Computed values

bare (100) surface of MgO, etch step CCl4(g) → CCl3 (on 2 Mg) + Cl (on 2 Mg), where the CCl3 is held only through its Cl, with no bond from its C to the surface (CCl4 breaking its C-Cl bond), 1.41 nm² surface cell by r2SCAN+rVV10 (remark: the saddle may be that of another motion; charges from the smooth valence density) -> AIM atomic charge of the reacting Mg at the TS geometry 1.68 e, AIM atomic charge of the reacting O at the TS geometry -1.66 e, AIM atomic charge of the reacting C at the TS geometry 0.34 e, AIM atomic charge of the reacting Cl at the TS geometry -0.51 e
gallium arsenide (GaAs), Ga<sub>As</sub>–V<sub>As</sub> complex, charge +2, spin 1/2, about Cs symmetry, nucleus: As with 4 Ga at 2.39 to 2.47 Å, 3.98 Å from the atom with the most spin, mean of 2 alike by HSE (remark: probably depends on the cell's size) -> quadrupole coupling constant e²qQ/h of ⁷⁵As 40.2 MHz, EFG asymmetry (V<sub>xx</sub> − V<sub>yy</sub>)/V<sub>zz</sub> 0.78, integrated spin magnetization in the atom's Voronoi volume 0.015 electrons, p-projected spin magnetization within the atom's PAW sphere 0.007 electrons, d-projected spin magnetization within the atom's PAW sphere 0.001 electrons
complex of TiH<sub>2</sub>I<sub>2</sub> with AlH<sub>2</sub>I formed when TiHI<sub>3</sub> and AlH<sub>3</sub> exchange ligands in the gas phase, spin multiplicity 1 by ωB97M-V//ωB97X-D3(BJ) (remark: not checked against measurements) -> H<sub>rel</sub> (298 K, separated reactants as zero) -125.5 kJ mol⁻¹
the reaction 5 Ti(CH3CH(CH3)O)4(g) + 9 SiH2Cl2(g) → Ti5Si3(s) + 6 SiHCl3(g) + 20 CH3C(CH3)O(g) + 16 H2(g) by rev-vdW-DF2 (remark: this method missed its lab check, putting depositions too far uphill) -> electronic energy of reaction 29.12 eV, ΔG at 200 °C with each gas at 1 bar 5.60 eV, ΔG at 300 °C with each gas at 1 bar 1.47 eV, ΔG at 400 °C with each gas at 1 bar -2.66 eV
reaction Rh(CH2CHCHCH2)(Cp)* → Rh(CH2CHCCH2)(Cp)* + H* on Rh(211) precovered with 7.9 NH per nm², surface cell area 1.78 nm² by harmonic transition-state theory on RPBE//rev-vdW-DF2 (remark: may be too fast, as any rise to the separated fragments isn't counted) -> common logarithm of the reaction probability per surface collision from the gas phase at 300 °C, layer blocking not included -27.8
α-cristobalite SiO<sub>2</sub>(101) with a single-silanol density of 4.9 nm⁻², band of the Hf-Cl stretch of Cl bonded to Hf (mixed with the skeletal bend at Ge bonded to four O; the lower in wavenumber of 2 such; one mode per cell) at the reacting site after the step Ge-O-H* + HfCl4 → Ge-O-HfCl3* + HCl (earlier: GeCl4 binds at O-H and loses Cl as HCl, then H2O replaces the grafted group's Cl with OH, releasing HCl (three times)), cell area 1.6 nm² by rev-vdW-DF2 (remark: such values missed their lab check in r2SCAN+rVV10; the product may have lower forms; less sure, as it couples to atoms that were held) -> harmonic frequency 305 cm⁻¹
clean amorphous HfO<sub>2</sub> after replacing O with 2 F at 10.0 nm⁻², recoil ejection of HfF from the surface, outward-normal kick to the whole HfF group incl. shared ligands, 3 Hf-O, 2 Hf-F and 1 F-Hf bonds to the surface, Hf 3.39 Å below the highest atom, 1.19 nm² cell, 0 K, one trajectory, 18.36 eV recoil by r2SCAN molecular dynamics (remark: may be off, as the trajectory didn't conserve energy well; a learned potential made the glass) -> change in potential energy ΔU at t = 129.86 fs 9.85 eV, change in potential energy ΔU at t = 157.31 fs 9.99 eV, change in potential energy ΔU at t = 187.69 fs 9.91 eV, change in potential energy ΔU at t = 219.02 fs 10.77 eV, change in potential energy ΔU at t = 255.69 fs 10.09 eV, change in potential energy ΔU at t = 296.16 fs 10.84 eV
extra Zn atom at an interstitial site near the amorphous HfO<sub>2</sub>/amorphous In<sub>3</sub>GaZn<sub>2</sub>O<sub>8</sub> interface, 2.9 Å into the amorphous HfO2 from interface 2, bonded to 5 O at charge +2 by HSE (remark: one site in one model; shallow levels aren't counted) -> q for E<sub>VBM</sub> ≤ E<sub>F</sub> ≤ E<sub>CBM</sub> in a-In<sub>3</sub>GaZn<sub>2</sub>O<sub>8</sub> 2 e
baddeleyite (zirconia), Cl<sub>O</sub>–N<sub>O</sub> complex, charge -1, spin 1/2, on the O site with 4 Zr at a mean 2.21 Å and the O site with 3 Zr at a mean 2.09 Å, about C1 symmetry, nucleus: Cl with 3 Zr at 2.42 to 2.63 Å, 2 O at 2.63 to 2.69 Å and 1 N at 2.70 Å, part of the defect, 2.42 Å from the atom with the most spin by PBEsol on HSE06 geometries (remark: the isotropic part lacks core polarization; in a test radical the isotropic part was over 25% off the all-electron value) -> ³⁵Cl isotropic hyperfine coupling constant -2.29 MHz, anisotropic HFCC b for ³⁵Cl (A∥ = a<sub>iso</sub> + 2b) -0.34 MHz
amorphous Ga-Zn oxide (Ga:Zn = 1:1), H atom (neighbours Zn at 1.55 Å (which has 3 O), Zn at 2.20 Å (4 O); nearest O at 2.52 and 2.54 Å) at interstitial H (charge -1; as H on metal; nearest metals Zn at 1.6 Å, Zn at 2.2 Å, Zn at 2.4 Å, Zn at 2.8 Å and Ga at 2.8 Å) by LAK on r2SCAN geometries (remark: such values missed their lab check, which had only other elements; a learned potential made the glass; usually not the lowest form at this charge; includes a lasting rearrangement of the glass) -> NQCC C_Q for ²H 0.075 MHz, electric-field-gradient (EFG) asymmetry η 0.03
Si2N2O (Cmc21), Co on Si's site, charge 0, spin 5/2, about C1 symmetry, nucleus: N with 2 Si at 1.70 to 1.71 Å and 1 Co at 1.83 Å, 1.83 Å from the atom with the most spin by HSE -> p-projected spin magnetization within the atom's PAW sphere 0.244 electrons
gaseous AsEt3, name: triethylarsine by G0W0@ωB97X-D3(BJ)//ωB97X-D3(BJ) -> E<sub>B</sub> of occupied level 1 (numbered from the HOMO, degenerate levels grouped) 8.5 eV, E<sub>B</sub> of occupied level 2 (numbered from the HOMO, degenerate levels grouped) 10.3 eV, E<sub>B</sub> of occupied level 3 (numbered from the HOMO, degenerate levels grouped) 12.4 eV, E<sub>B</sub> of occupied level 4 (numbered from the HOMO, degenerate levels grouped) 12.9 eV, E<sub>B</sub> of occupied level 5 (numbered from the HOMO, degenerate levels grouped) 13.0 eV, E<sub>B</sub> of occupied level 6 (numbered from the HOMO, degenerate levels grouped) 13.9 eV